Computed values

Q: What does PBEsol + transition-state theory with r2SCAN vibrations give for the Al adatom on Al/Cu-terminated D513 Cu2Al3(11-20) (unreconstructed surface) (remark: the same calculation in r2SCAN missed its lab check on pure metals' adatoms; this ideal face wouldn't be stable in equilibrium)?
A: The log10 of the defect diffusion coefficient along [001] in cm²/s at 300 °C is -5.4.

Task: estimate the PBEsol + transition-state theory with r2SCAN vibrations result for a Lu monovacancy (V_{Lu}) in orthorhombic LuSi (Cmcm) (remark: the same calculation in r2SCAN missed its lab check on diffusion in compounds).
Answer: log10 D_d ∥ a (defect diffusivity in cm²/s, T = 300 °C) -21.4

Q: What does PBEsol + transition-state theory with r2SCAN vibrations give for V_Y–V_Si complex in orthorhombic YSi (Cmcm) (remark: the same calculation in r2SCAN missed its lab check on diffusion in compounds; a lower path may exist)?
A: The log10 D_d ∥ a (defect diffusivity in cm²/s, T = 300 °C) is -16.6.

Task: estimate the RPBE + transition-state theory with r2SCAN vibrations result for Hf-Si divacancy in Hf2Si (I4/mcm) (remark: the same calculation in r2SCAN missed its lab check on diffusion in compounds).
Answer: log10(D_defect,c / cm² s⁻¹) at 300 °C -9.9

Task: estimate the PBEsol + transition-state theory with r2SCAN vibrations result for the Si surface vacancy on CrB-structured ScSi(001) with mixed Sc–Si termination (unreconstructed surface) (remark: the same calculation in r2SCAN missed its lab check on pure metals' adatoms).
Answer: log10 of the defect diffusion coefficient along [100] in cm²/s at 300 °C -14.7, log10 of the mass-transfer surface diffusivity δ_s·D_s in cm^3/s along [100] at 100 °C, stoichiometric composition -40.9, log10 of the mass-transfer surface diffusivity δ_s·D_s in cm^3/s along [100] at 300 °C, stoichiometric composition -30.0 and log10 of the mass-transfer surface diffusivity δ_s·D_s in cm^3/s along [100] at 400 °C, stoichiometric composition -27.0

Task: estimate the r2SCAN + transition-state theory with r2SCAN vibrations result for the Ni self-interstitial (Niᵢ) in cubic Ni₃Si (Pm-3m) (remark: this method missed its lab check on diffusion in compounds; uses lower magnetic states in which it wasn't relaxed).
Answer: lg D of the migrating defect, D in cm² s⁻¹, 300 °C -4.8

Task: estimate the PBEsol + transition-state theory with r2SCAN vibrations result for Al_Os-V_Os pair in tetragonal Al₃Os₂ (I4/mmm) (remark: the same calculation in r2SCAN missed its lab check on diffusion in compounds; uses lower magnetic states in which it wasn't relaxed).
Answer: base-10 logarithm of the point-defect diffusivity (cm²/s) at 300 °C for migration within the basal plane -23.4

Task: estimate the PBEsol + transition-state theory with r2SCAN vibrations result for the Al vacancy on Al-terminated D022 Al3Hf(101) (ideal cut, lowest-energy termination) (remark: the same calculation in r2SCAN missed its lab check on pure metals' adatoms).
Answer: base-10 logarithm of the defect diffusion coefficient (cm²/s) across [010] at 300 °C -8.0, log₁₀ δD (surface mass transport, cm³/s, 100 °C, across [010], stoichiometric) -22.6, log₁₀ δD (surface mass transport, cm³/s, 300 °C, across [010], stoichiometric) -18.0 and log₁₀ δD (surface mass transport, cm³/s, 400 °C, across [010], stoichiometric) -16.7

Task: estimate the RPBE + transition-state theory with r2SCAN vibrations result for the Al atom adsorbed on Al–Zr-terminated L12-Al₃Zr(100) (unreconstructed surface, lowest-energy termination) (remark: the same calculation in r2SCAN missed its lab check on pure metals' adatoms).
Answer: common logarithm of the diffusion coefficient of the individual defect in cm²/s at 300 °C -5.2, decimal logarithm of the thickness-weighted surface mass diffusivity δD in cm³/s at 100 °C in the stoichiometric crystal -26.8, decimal logarithm of the thickness-weighted surface mass diffusivity δD in cm³/s at 300 °C in the stoichiometric crystal -20.6 and decimal logarithm of the thickness-weighted surface mass diffusivity δD in cm³/s at 400 °C in the stoichiometric crystal -18.9

Task: estimate the r2SCAN + transition-state theory with r2SCAN vibrations result for Si_Ca-V_Ca pair in orthorhombic CaSi (Cmcm) (remark: this method missed its lab check on diffusion in compounds; a lower path may exist; uses lower magnetic states in which it wasn't relaxed).
Answer: log10(D_defect,c / cm² s⁻¹) at 300 °C -9.8

Task: estimate the RPBE + transition-state theory with r2SCAN vibrations result for a single Al adatom on the mixed Al–Au-terminated P21/m AuAl(10-1) surface (ideally cut from the bulk at the most stable terminating plane, unit-cell β of 92°) (remark: the same calculation in r2SCAN missed its lab check on pure metals' adatoms; a lower path may exist; may depend on the cell's size; this ideal face wouldn't be stable in equilibrium).
Answer: base-10 logarithm of the defect diffusion coefficient (cm²/s) across [010] at 300 °C -8.9

Q: What does PBEsol + transition-state theory with r2SCAN vibrations give for the Li adatom on the Al/Li-terminated L1_2-Al₃Li(110) surface (topmost atoms moved to the most favorable positions found, as-cut periodicity retained) (remark: the same calculation in r2SCAN missed its lab check on pure metals' adatoms; this form of the face wouldn't be stable in equilibrium)?
A: The log10 of the defect diffusion coefficient along [001] in cm²/s at 300 °C is -6.1.

Task: estimate the RPBE + transition-state theory with r2SCAN vibrations result for the Nb adatom on Al/Nb-terminated D022 Al3Nb(112) (unreconstructed surface) (remark: the same calculation in r2SCAN missed its lab check on pure metals' adatoms; its lowest form is Nb on Al's site plus Al adatom; a lower path may exist; uses lower magnetic states in which it wasn't relaxed).
Answer: base-10 logarithm of the defect diffusion coefficient (cm²/s) across [11-1] at 300 °C -15.4, log₁₀ δD (surface mass transport, cm³/s, 100 °C, across [11-1], stoichiometric) -55.7, log₁₀ δD (surface mass transport, cm³/s, 300 °C, across [11-1], stoichiometric) -39.6 and log₁₀ δD (surface mass transport, cm³/s, 400 °C, across [11-1], stoichiometric) -35.2

Q: What does RPBE + transition-state theory with r2SCAN vibrations give for an Y monovacancy (V_{Y}) in hexagonal YAl₃ (P6₃/mmc) (remark: the same calculation in r2SCAN missed its lab check on diffusion in compounds; a lower path may exist; an unusually large prefactor, for which the harmonic approximation is untested)?
A: The base-10 logarithm of the point-defect diffusivity (cm²/s) at 300 °C for migration within the basal plane is -27.0.

Task: estimate the r2SCAN + transition-state theory with r2SCAN vibrations result for the Si self-interstitial (Siᵢ) in cubic NiSi₂ (Fm-3m) (remark: this method missed its lab check on diffusion in compounds; its lowest form is Si on Ni's site plus Ni interstitial).
Answer: lg D of the migrating defect, D in cm² s⁻¹, 300 °C -11.8

Task: estimate the PBEsol + transition-state theory with r2SCAN vibrations result for the Al vacancy on Al-terminated L12 Al3Lu(110) (unreconstructed surface, lowest-energy termination) (remark: the same calculation in r2SCAN missed its lab check on pure metals' adatoms; a lower path may exist; this ideal face wouldn't be stable in equilibrium).
Answer: base-10 logarithm of the defect diffusion coefficient (cm²/s) across [001] at 300 °C -13.1, log₁₀ δD (surface mass transport, cm³/s, 100 °C, across [001], stoichiometric) -32.0, log₁₀ δD (surface mass transport, cm³/s, 300 °C, across [001], stoichiometric) -24.2 and log₁₀ δD (surface mass transport, cm³/s, 400 °C, across [001], stoichiometric) -22.0